First-principles data

When a Mo atom (in Cl2MoO; bonded to O and 2 Cl, and to 3 Si and 2 Co of the surface) of reacted MoOCl4 (split into Cl2MoO (on Co and Si), Cl (on Si) and Cl (on Co and Si)) on clean CoSi2(111) surface with Si–Co–Si trilayer termination (coverage = 0.91/nm2) is calculated with RPBE ΔSCF on r2SCAN+rVV10 geometries (remark: not checked against measurements; other products may be lower; less sure for a transition metal in a compound), the work-function-corrected Mo 3d5/2 binding-energy shift (φ of the adsorbate-free surface added) relative to Mo coordinated by O and 4 Cl in the free MoOCl4 molecule is -6.15 eV.
When a Mo atom (bonded to 6 C) of intact adsorbed Mo(CO)6 on HfO2(-111) (monoclinic, hydroxylated, 2.3 terminal OH + 2.3 bridging OH + 2.3 H2O per nm²) (coverage = 0.76/nm2) is calculated with r2SCAN ΔSCF on r2SCAN+rVV10 geometries (remark: not checked against measurements; less sure for a transition metal in a compound), the Mo 3d5/2 chemical shift relative to Mo bonded to 6 C in gas-phase hexacarbonylmolybdenum(0) is -0.45 eV, the initial-state part of the Mo 3d5/2 shift (relative to Mo bonded to 6 C in gaseous hexacarbonylmolybdenum) is 0.37 eV and the final-state (screening) part of the Mo 3d5/2 shift (relative to Mo bonded to 6 C in gaseous hexacarbonylmolybdenum) is -0.82 eV.
We ran r2SCAN ΔSCF on r2SCAN+rVV10 geometries on a Mo atom (in Cl4Mo; bonded to 4 Cl, and to 2 Ir of the surface) of the adsorbed product of the step MoCl5 → MoCl4* + Cl* on clean Ir(111) (coverage = 0.98/nm2) (remark: not checked against measurements; the product may have lower forms; about the mean of a spin-split line; less sure for a transition metal in a compound) and found that its Mo 3d5/2 core-level shift vs. Mo bonded to 6 C in gaseous molybdenum hexacarbonyl (adsorbate-free surface work function added) is -0.49 eV, its initial-state part of the Mo 3d5/2 shift (relative to Mo bonded to 6 C in gaseous hexacarbonylmolybdenum, after adding the adsorbate-free surface's work function) is 2.54 eV and its final-state (screening) part of the Mo 3d5/2 shift (relative to Mo bonded to 6 C in gaseous hexacarbonylmolybdenum, after adding the adsorbate-free surface's work function) is -3.03 eV.
When a Mo atom (in Cl3Mo; bonded to 3 Cl, and to 3 Si of the surface) of reacted MoCl5 (split into Cl3Mo (on Si) and 2 × Cl (on Si)) on pristine p(2×2)-reconstructed Si(100) with buckled dimers (coverage = 0.85/nm2) is calculated with PBEsol ΔSCF on r2SCAN+rVV10 geometries (remark: not checked against measurements; other products may be lower; about the mean of a spin-split line; less sure for a transition metal in a compound), the Mo 3d5/2 chemical shift relative to Mo bonded to 6 C in gas-phase hexacarbonylmolybdenum(0) is -1.70 eV.